First-principles data

rev-vdW-DF2//r2SCAN+rVV10 predicts that the reaction O-AlEt2* + O3 → O-AlEt(OOOEt)* (oxidant's insertion; following O-H* + AlEt3 → O-AlEt2* + C2H6; the grafted Al is bonded to one O and one OH of the surface) on α-cristobalite SiO2(101) with 4.9 single silanols per nm² (1.63 nm² cell) (remark: not checked against measurements; an electron probably moves on adsorption; the surface has already gained unpaired spins) has a ΔE_ads before reaction (negative if bound) of -1.25 eV.
rev-vdW-DF2//r2SCAN+rVV10 predicts that the reaction AsH3(g) + Cl* → AsH2* + HCl(g) (exchange with a surface group; the molecule's H atom bonds to the surface group's Cl atom, and the rest of the molecule stays on the surface) at a surface Al atom on AlAs(110), otherwise clean (a neighbouring As bears H, 1.36 nm² cell) (remark: not checked against measurements) has a pre-reaction adsorption energy (negative = energetically favorable) of -0.88 eV, an E_rxn (non-interacting reactants to non-interacting products) of 1.26 eV, an energy change on going from infinitely separated reactants to surface-bound products, before any desorb of 0.78 eV and an energy change on desorption of the product molecule (adsorbed → gas) of 0.48 eV.
HSE06-D3(BJ)//r2SCAN+rVV10 predicts that the etch step (*C)3Si• + SF4(g) → (*C)3SiF + SF3(g) (the dangling bond taking F from SF4) on (0001)-oriented 4H-SiC in which every outermost silicon atom carries one hydrogen atom (0.98 nm² cell) (remark: not checked against measurements; on the hexagonally stacked one of this polytype's two terraces) has an energy of adsorption before reaction (negative = favourable) of -0.35 eV and a final-state energy relative to the separated reactants (products still adsorbed) of -2.77 eV.
RPBE//r2SCAN+rVV10 predicts that the ligand transfer O* + COF2 → O-COF* + F*, which hands F to a top Al atom (originally bonded to 3 O) on amorphous Al₂O₃ at zero adsorbate coverage (1.11 nm² cell) (remark: not checked against measurements; one patch of a glass that a learned potential made) has an adsorption energy of the reactant in the initial state, negative when bound of -0.57 eV and an energy change from the separated reactants to the product of -1.47 eV.
HSE06-D3(BJ)//r2SCAN+rVV10 gives the reaction GeH3SiH3(g) + H* → SiH3* + GeH4(g) (exchange with a surface group; the two bonds swap partners) at a surface Ge atom on (111) face of germanium capped with hydrogen atoms (1.25 nm² cell) (remark: not checked against measurements) a ΔE_ads before reaction (negative if bound) of -0.36 eV, a reaction energy with both reactants and products at infinite separation of -0.37 eV, a reaction energy excluding product desorption (separated reactants to adsorbed products) of -0.62 eV and an energy needed to release the adsorbed product into the gas phase of 0.25 eV.
r2SCAN+rVV10 predicts that the reaction AlCl3(g) + NH2* → NH(AlCl2)* + HCl(g) (exchange with a surface group; the two bonds swap partners) at a surface In atom on H-passivated InN(0001), except at the reaction site (H on three top atoms in four, a neighbouring In bears H, 1.30 nm² cell) (remark: not checked against measurements; the surface rearranged as it relaxed) has a ΔE_ads before reaction (negative if bound) of -2.54 eV.
HSE06-D3(BJ)//r2SCAN+rVV10 with a ωB97M-V cluster correction predicts that the etch step (*N)2SiF2 + Cl(g) → (*N)SiClF2 + *N• (Cl• breaking the Si-N back bond, from the Si side; once the site has reacted with 1 HF; the site also has a dative bond to *NH2) on (0001)-oriented β-Si₃N₄ with a mixed surface termination of F (6.0 per nm²) and NH (6.0 per nm²) (1.50 nm² cell) (remark: not checked against measurements; the gas has taken charge in one state, which semilocal DFT tends to put too low; without the halogen atom's spin-orbit coupling) has an adsorption energy of the reactant in the initial state, negative when bound of 0.04 eV.
HSE06-D3(BJ)//r2SCAN+rVV10 with a ωB97M-V cluster correction predicts that the etch step (*Si)2(*SiI)SiI + Br(g) → (*Si)2SiIBr + *SiI• (Br• breaking the Si-Si dimer bond) on silicon (100)-(2×1) with a single iodine on each dimer atom (1.18 nm² cell) (remark: not checked against measurements; includes the strain of a crowded layer; without the halogen atom's spin-orbit coupling) has an adsorption energy of the reactant in the initial state, negative when bound of -0.40 eV.
ωB97M-V//r2SCAN+rVV10 predicts that the reaction O-H* + Si2Cl6 → O-Si(SiCl3)Cl2* + HCl (first ligand exchange; SiCl3 = trichlorosilyl) on GaAs(110) with Ga-OH and As-H surface groups, one on each top Ga and As atom (1.35 nm² cell) (remark: not checked against measurements) has a ΔE_ads before reaction (negative if bound) of -0.97 eV, a reaction energy with both reactants and products at infinite separation of -0.99 eV, a reaction energy excluding product desorption (separated reactants to adsorbed products) of -1.18 eV and an energy needed to release the adsorbed product into the gas phase of 0.19 eV.
rev-vdW-DF2//r2SCAN+rVV10 gives the reaction Sb(CH3)3(g) → Sb(CH3)2* + CH3* (dissociative adsorption; Sb(CH3)2 goes to the Sb atom and CH3 to the Ga atom) at two bonded surface atoms (bare Ga and bare Sb) on clean GaSb(110) (1.58 nm² cell) (remark: not checked against measurements) a ΔE_ads before reaction (negative if bound) of -0.85 eV and an energy change on going from the separated reactants to the product of -1.13 eV.
rev-vdW-DF2//r2SCAN+rVV10 gives the reaction N-AlH2(NMe3)* + NH3 → N-AlH(NH2)(NMe3)* + H2 (co-reactant's ligand exchange; following N-H* + AlH3(NMe3) → N-AlH2(NMe3)* + H2; the grafted Al is bonded to one N and two NH2 of the surface) on AlN(10-10) passivated with one NH₂ group per top-layer Al and one H atom per top-layer N (0.93 nm² cell) (remark: not checked against measurements) a pre-reaction adsorption energy (negative = energetically favorable) of -0.41 eV and an energy change on going from infinitely separated reactants to surface-bound products, before any desorb of -0.74 eV.
HSE06-D3(BJ)//r2SCAN+rVV10 gives the etch step *Ta + *OH + HF(g) → *Ta-F + H2O(g) (HF turning OH into H2O) on amorphous Ta₂O₅ with a surface OH density of 4.7 nm⁻² (at a site with one Ta that starts bonded to O at 1.90, O at 1.90, O at 1.90, O at 2.04, O at 2.09 and O at 2.10 Å, 1.27 nm² cell) (remark: not checked against measurements; one patch of a glass that a learned potential made; other bonds change too; the surface is metastable, as it has a lower form) an energy of adsorption before reaction (negative = favourable) of -0.95 eV.
r2SCAN+rVV10 predicts that the ligand transfer O* + SF4 → O-SF3* + F*, which hands F to a top La atom (originally bonded to 6 O) on clean (0001) face of hexagonal-phase La₂O₃ (1.20 nm² cell) (remark: not checked against measurements) has an adsorption energy of the reactant in the initial state, negative when bound of -1.49 eV, an energy change from the separated reactants to the product of -1.88 eV and a ΔE (separated reactants → product, best site) of -2.95 eV.
HSE06-D3(BJ)//r2SCAN+rVV10 gives the ligand transfer O* + SOCl2 → O-SOCl* + Cl*, which hands Cl to a top Sc atom (originally bonded to 5 O) on bare bixbyite Sc2O3(111) (1.67 nm² cell) (remark: not checked against measurements) an adsorption energy of the reactant in the initial state, negative when bound of -1.10 eV.
rev-vdW-DF2//r2SCAN+rVV10 predicts that the reaction GaCl3(g) → GaCl2* + Cl* (dissociative adsorption; GaCl2 goes to the Ga atom and Cl to the N atom) at two top atoms that face each other across a trough (bare Ga and bare N) on clean GaN (10-10) (1.32 nm² cell) (remark: not checked against measurements) has a ΔE_ads before reaction (negative if bound) of -2.86 eV.
RPBE//r2SCAN+rVV10 gives the ligand transfer O* + Hacnac → O-H* + acnac* (acnac = 4-iminopent-2-en-2-olate), which hands acnac to a top Y atom (originally bonded to 5 O) on Y₂O₃ (bixbyite), (111) surface, no adsorbates (1.94 nm² cell) (remark: not checked against measurements) an adsorption energy of the reactant in the initial state, negative when bound of -0.33 eV.
RPBE//r2SCAN+rVV10 gives the etch step CH3F(g) → CH3 (on 1 Al) + F (on 1 Al) (CH3F breaking its C-F bond) on bare Al(111) (1.10 nm² cell) (remark: not checked against measurements) an adsorption energy of the reactant in the initial state, negative when bound of 0.08 eV and an energy change from the separated reactants to the product of -1.52 eV.
ωB97M-V//r2SCAN+rVV10 gives the ligand transfer F* + SiHCl(CH3)2 → Cl* + SiHF(CH3)2, which hands Cl to a top Zr atom (originally bonded to 6 F) on ZrF₄ in the amorphous phase (1.39 nm² cell) (remark: not checked against measurements; one site of one small amorphous model) an adsorption energy of the reactant in the initial state, negative when bound of -0.75 eV, an energy of the separated products relative to the separated reactants of -0.10 eV, an E(adsorbed products) − E(separated reactants) of -0.88 eV and an energy of the desorbed gaseous product relative to its adsorbed state of 0.78 eV.
r2SCAN+rVV10 gives the ligand transfer F* + Si(CH3)3(OCH3) → OCH3* + SiF(CH3)3, which hands OCH3 to a top Zn atom (originally bonded to 4 F and 1 O) on fluorinated wurtzite ZnO (10-10) surface with an F coverage of 11.9 nm⁻² (1.34 nm² cell) (remark: not checked against measurements; the surface is metastable, as it has a lower form) an adsorption energy of the reactant in the initial state, negative when bound of -1.04 eV, an energy of the separated products relative to the separated reactants of -0.46 eV, an E(adsorbed products) − E(separated reactants) of -1.15 eV, an energy of the desorbed gaseous product relative to its adsorbed state of 0.69 eV and an energy of reaction from isolated reactants to desorbed products, with the surface in its most stable structure found of -0.58 eV.
rev-vdW-DF2//r2SCAN+rVV10 predicts that the ligand transfer F* + Al(C2H5)3 → C2H5* + AlF(C2H5)2, which hands C2H5 to a top In atom (originally bonded to 3 O and 3 F) on fluorinated In₂O₃(111) surface of the bixbyite phase at a F coverage of 3.4 nm⁻² (1.78 nm² cell) (remark: not checked against measurements; the reagent may bind far more strongly at the surface's O) has an adsorption energy of the reactant in the initial state, negative when bound of -1.53 eV.
rev-vdW-DF2//r2SCAN+rVV10 gives the reaction TiCl4 → TiCl3* + Cl* (dissociative adsorption) on bare Co(0001) (0.84 nm² cell) (remark: not checked against measurements) a ΔE_ads before reaction (negative if bound) of -2.35 eV, an energy change on going from the separated reactants to the product of -2.28 eV and a ΔE_rxn from the separated reactants to the product, at the most favourable site found of -2.35 eV.
r2SCAN+rVV10 gives the reaction Mg(C5H5)2(g) → MgC5H5* + C5H5* (dissociative adsorption; MgC5H5 goes to the Ga atom and C5H5 to the P atom) at two top atoms that face each other across a trough (bare Ga and bare P) on clean GaP (110) (1.25 nm² cell) (remark: not checked against measurements) a ΔE_ads before reaction (negative if bound) of -1.07 eV and an energy change on going from the separated reactants to the product of -0.24 eV.
RPBE//r2SCAN+rVV10 gives the etch step H(g) → H (on the site's own Si), with the surface's Si-Ge parted (the first reaction of H• near the Si-Ge back bond of (*Ge)(*GeCl)(*Si)SiCl) on 2×1-reconstructed Si₀.₅Ge₀.₅(100) surface, one Cl per dimer atom (1.22 nm² cell) (remark: not checked against measurements; one random arrangement of the alloy) an adsorption energy of the reactant in the initial state, negative when bound of 0.09 eV and an energy change from the separated reactants to the product of -1.01 eV.
r2SCAN+rVV10 gives the ligand transfer F* + Si(CH3)3(NMe2) → NMe2* + SiF(CH3)3, which hands NMe2 to a top Zr atom (originally bonded to 5 F and 3 O) on F-terminated m-ZrO₂(-111) (18.0 F nm⁻²) (1.33 nm² cell) (remark: not checked against measurements; the starting site has a lower form; the surface is metastable, as it has a lower form) an adsorption energy of the reactant in the initial state, negative when bound of -0.63 eV, an energy of the separated products relative to the separated reactants of 0.02 eV, an E(adsorbed products) − E(separated reactants) of -0.30 eV, an energy of the desorbed gaseous product relative to its adsorbed state of 0.31 eV and an energy of reaction from isolated reactants to desorbed products, with the surface in its most stable structure found of -0.14 eV.